Calculated properties

Crystal & Symmetry & Case & Functional & Remark & Defect formation energy [eV] \\
\hline
orthorhombic Ta2WMoP4 (tantalum tungsten molybdenum phosphide) & Amm2 & neutral tantalum monovacancy (site 1 of 2), 24-atom supercell, referenced to the pure elements & DFT (PBEsol) & - & 3.53 \\
monoclinic HfO2 & P21/c & neutral F interstitial, 24-atom cell, from the pure elements & DFT (PBE) & - & 0.36 \\
monoclinic InGa2Al2Sb5 (indium gallium aluminum antimonide) & Cm & neutral antimony monovacancy (next to 1 Al and 3 In), 30-atom supercell, referenced to the pure elements & PBEsol+D3(BJ) & doubtful: it includes the strain energy of another functional's geometry & 2.38 \\
triclinic In4AsPO10 & P1 & neutral oxygen monovacancy (site 5 of 10), 32-atom supercell, referenced to the pure elements & MACE-MPA-0 (machine-learned potential) & - & 2.58 \\
β-Y2Si2O7 & C2/m & neutral Y vacancy, 33-atom cell, from the pure elements & DFT (PBE) & - & 14.36 \\
Pd & - & neutral carbon in an interstitial position, 27-atom supercell, referenced to the pure elements & PET-OMat-S (machine-learned potential) & - & 0.30 \\
rhombohedral InAl5N6 (indium aluminum nitride) & R3 & neutral aluminum monovacancy (site 2 of 3), 24-atom supercell, referenced to the pure elements & LAK & doubtful: it includes the strain energy of another functional's geometry & 9.28 \\
altaite (PbTe) & - & neutral lithium in an interstitial position, 32-atom supercell, Te-rich conditions & DFT (PBEsol) & doubtful & -0.60 \\
B2 BeCo & - & neutral cobalt monovacancy, 32-atom supercell, Co-rich conditions & PET-OMat-S (machine-learned potential) & - & 1.68 \\
Ti2InC & P63/mmc & neutral C interstitial, 32-atom cell, from the pure elements & PET-OMAD-S (machine-learned potential) & - & 2.35 \\
trigonal LaGaTe3 (lanthanum gallium telluride) & P3m1 & neutral lanthanum monovacancy, 35-atom supercell, referenced to the pure elements & MACE-MPA-0 (machine-learned potential) & doubtful: it includes the strain energy of another functional's geometry & 4.83 \\
Ru2Cl3Br3 & Amm2 & neutral Br vacancy (site 2 of 2), 32-atom cell, from the pure elements & DFT-LDA & doubtful: it includes the strain energy of another functional's geometry & 2.80 \\
MoReSn2S8 & Pmm2 & neutral Re-on-Sn antisite (site 1 of 2), 24-atom cell, from the pure elements & PET-OMat-S (machine-learned potential) & doubtful: it includes the strain energy of another functional's geometry & -0.68 \\
triclinic Zr2Sn2S3Se5 & P1 & neutral tin monovacancy (next to 1 S and 5 Se), 24-atom supercell, referenced to the pure elements & DFT-LDA & doubtful: it includes the strain energy of another functional's geometry & 3.85 \\
Ti2SiGe & P-6m2 & neutral Si vacancy, 36-atom cell, from the pure elements & DFT (PBEsol) & - & 2.71 \\
TaNbTe8 & P422 & neutral Ta-on-Nb antisite, 40-atom cell, from the pure elements & PET-OMAD-S (machine-learned potential) & - & 0.40 \\
Ga2PSb & R3m & neutral H interstitial, 28-atom cell, from the pure elements & r²SCAN+SOC & doubtful: it includes the strain energy of another functional's geometry & 1.13 \\
hexagonal NbMoTe4 (niobium molybdenum telluride) & P-6m2 & neutral niobium monovacancy, 24-atom supercell, referenced to the pure elements & rVV10 & - & 2.18 \\
rhombohedral InGa2AlO6 (indium gallium aluminum oxide) & R3 & neutral interstitial gallium, 40-atom supercell, referenced to the pure elements & DFT (PBE) & - & 6.08 \\
orthorhombic In3AlP4 (indium aluminum phosphide) & Pmm2 & neutral phosphorus monovacancy (next to 4 In), 32-atom supercell, referenced to the pure elements & PET-OMat-S+D3(BJ) (machine-learned potential) & - & 2.05 \\
rhombohedral Cd4Te3Se & R3m & neutral cadmium monovacancy (site 1 of 2), biaxially strained by -3% in the (111) plane, supercell of 32 atoms, pure-element chemical potentials & r2SCAN meta-GGA & doubtful: it includes the strain energy of another functional's geometry & 1.67 \\
orthorhombic Si4C3Ge & Amm2 & neutral copper in an interstitial position, 32-atom supercell, referenced to the pure elements & SCAN & doubtful: it includes the strain energy of another functional's geometry & 2.71 \\
HfSeTe & - & neutral antisite tellurium on the selenium sublattice in a sheet, 48-atom supercell, referenced to the pure elements & r2SCAN meta-GGA & doubtful: it includes the strain energy of another functional's geometry & 0.92 \\
GaSe (gallium selenide) & - & neutral selenium monovacancy in a sheet, 36-atom supercell, Ga-rich conditions & r2SCAN meta-GGA & - & 1.79 \\
baddeleyite (ZrO2) & - & neutral hydrogen in an interstitial position, 24-atom supercell, Zr-rich conditions & DFT (PBEsol) & doubtful: it includes the strain energy of another functional's geometry & 1.74 \\
AgCrTe2 & R3m & neutral C interstitial, 28-atom cell, from the pure elements & r2SCAN meta-GGA & doubtful: it includes the strain energy of another functional's geometry & 3.51 \\
trigonal GaAlP2 (gallium aluminum phosphide) & P3m1 & neutral interstitial phosphorus, 36-atom supercell, referenced to the pure elements & PW91 & doubtful: it includes the strain energy of another functional's geometry & 3.19 \\
L10 NiFe & P4/mmm & neutral antisite nickel on the iron sublattice, 32-atom supercell, Fe-rich conditions & r²SCAN+rVV10 & doubtful: it includes the strain energy of another functional's geometry & 0.21 \\
NbW & Cmmm & neutral Nb vacancy, 32-atom cell, W-rich & r2SCAN meta-GGA & doubtful: it includes the strain energy of another functional's geometry & 3.80 \\
hexagonal antiperovskite LiBa3N & - & neutral lithium monovacancy, 30-atom supercell, referenced to the pure elements & r2SCAN meta-GGA & - & 0.36 \\
orthorhombic Hf3Zr intermetallic & Pmm2 & neutral antisite hafnium on the zirconium sublattice, 32-atom supercell, Hf-rich conditions & MACE-MPA-0 (machine-learned potential) & - & 0.00 \\
cubic ScIn3N4 (scandium indium nitride) & Pm-3m & neutral nitrogen monovacancy (next to 6 In), 32-atom supercell, referenced to the pure elements & DFT (PBEsol) & - & 1.81 \\